Computed values

At the PET-OMAD-S (machine-learned potential) level, a 2D form of Ta5Te2 [I4/mmm] (1-layer-thick film) (remark: doubtful: it includes the strain energy of another functional's geometry) shows a formation energy of -0.2 eV per atom.
According to vdW-DF3-opt1, Ca4CuIr [C2/c] (remark: doubtful: it includes the strain energy of another functional's geometry) has a formation energy of -0.3 eV per atom.
At the PBEsol level, Al2As3In4P3 [R3] shows a formation energy of -0.3 eV per atom.
At the r2SCAN-L level, C3Mo2Ta2 [C2/m] (remark: doubtful: it includes the strain energy of another functional's geometry) shows a formation energy of -0.4 eV per atom.
According to PET-OMat-S (machine-learned potential), C2Ti2W [R3m] has a formation energy of -0.7 eV per atom.
At the PET-OMat-S (machine-learned potential) level, Hg4STe3 [P-4m2] shows a formation energy of -0.1 eV per atom.
At the r2SCAN level, RbAlS2 [C2] shows a formation energy of -1.5 eV per atom.
At the LDA level, HgZn4Te5 [Imm2] (remark: doubtful: it includes the strain energy of another functional's geometry) shows a formation energy of -0.3 eV per atom.
According to r2SCAN+D3(BJ), BrI3O2Y4 [Cm] has a formation energy of -2.4 eV per atom.
According to r2SCAN+SOC, CdHf2MgPt3 [Pm] (remark: doubtful: it includes the strain energy of another functional's geometry) has a formation energy of -0.9 eV per atom.
According to HSE06, Ir9Nb2Rh [P4/mmm] has a formation energy of -0.5 eV per atom.
According to PET-OMat-S (machine-learned potential), MgSeTe7Zn7 [Pmm2] has a formation energy of -0.6 eV per atom.
At the SevenNet-0 (machine-learned potential) level, BiO2 [C2/c] shows a formation energy of -1.0 eV per atom.
At the AM05 level, Ni2PdTi2 [P4/mbm] (remark: doubtful: it includes the strain energy of another functional's geometry) shows a formation energy of -0.5 eV per atom.
At the LDA level, As2CsNa2Rb3 [P3m1] (remark: doubtful: it includes the strain energy of another functional's geometry) shows a formation energy of -0.4 eV per atom.
At the r2SCAN+SOC level, LaMg2Pd [Cmcm] (remark: doubtful: it includes the strain energy of another functional's geometry) shows a formation energy of -0.5 eV per atom.
At the LDA level, Cu4Ni5Pd3Sn4 [Pmmm] (remark: doubtful: it includes the strain energy of another functional's geometry) shows a formation energy of -0.1 eV per atom.
According to r2SCAN, CdCsLiO2 [C2/m] has a formation energy of -1.5 eV per atom.
At the rMS-RPBEl level, Au2Cu3 [I4/mmm] (remark: doubtful: it includes the strain energy of another functional's geometry) shows a formation energy of -0.1 eV per atom.
At the rev-vdW-DF2 level, ordered ZrI2.5Br0.5 [Amm2] shows a formation energy of -1.4 eV per atom.
At the PBEsol level, Co2GePSr [I4mm] shows a formation energy of -0.7 eV per atom.
At the SevenNet-l3i5 (machine-learned potential) level, CoRuY2 [Fm-3m] shows a formation energy of -0.2 eV per atom.
According to LDA, Ag2AsCu4PS8 [Pm] (remark: doubtful: it includes the strain energy of another functional's geometry) has a formation energy of -0.3 eV per atom.
According to rev-vdW-DF2, GeInSbTe4 [R3m] has a formation energy of -0.2 eV per atom.
According to r2SCAN, O2PbZr2 [I4/mmm] has a formation energy of -2.3 eV per atom.
At the SCAN level, CsSnSe3 [P-1] (remark: doubtful: it includes the strain energy of another functional's geometry) shows a formation energy of -0.8 eV per atom.
According to rVV10, WS2 [Pmn21] has a formation energy of -0.7 eV per atom. In the lab, WS2 (P63/mmc) shows a formation enthalpy of -62 kcal/mol (298 K).
According to rev-vdW-DF2, ordered Zr0.5Ti0.5Te2 [C2/m] has a formation energy of -0.8 eV per atom.
According to PBEsol, AgPt2Sc4Zn [R-3m] has a formation energy of -0.8 eV per atom.
According to r2SCAN, As2Bi4La5Te2Y3 [Cm] has a formation energy of -1.5 eV per atom.
At the r2SCAN level, Zr2CdAu [P21/m] shows a formation energy of -0.3 eV per atom.
At the optB88-vdW level, NbS3SeW [Pm] shows a formation energy of -1.1 eV per atom.